When Cd5STe4 (I4/m) is calculated with PBEsol, the computed band gap is 0.00 eV. We ran PBEsol on silicon substituting for gallium (site 2 of 8) in ordered GaP0.125As0.875 (Cm, No. 8) (1 in 16) (remark: doubtful) and found that its ΔE_sub is 1.16 eV.